Simulation summary

Formula & Symmetry & Method & Result \\
\hline
CaScIO6 & P-31c & r²SCAN & EFG tensor eigenvalue Vzz for O 13.6 ×10²¹ V/m²; asymmetry parameter of the electric field gradient at O 0.16; O quadrupolar coupling constant CQ (absolute value) 8.44 MHz; highest nuclear quadrupole resonance frequency of oxygen 2.52 MHz \\
Ga2La & I41/amd, no. 141 & r²SCAN & EFG tensor eigenvalue Vzz for La -1.50 ×10²¹ V/m²; asymmetry parameter of the electric field gradient at La 0.00; La quadrupolar coupling constant CQ (absolute value) 7.46 MHz; highest nuclear quadrupole resonance frequency of lanthanum 1.60 MHz; EFG tensor eigenvalue Vzz for Ga 0.86 ×10²¹ V/m²; asymmetry parameter of the electric field gradient at Ga 0.87 \\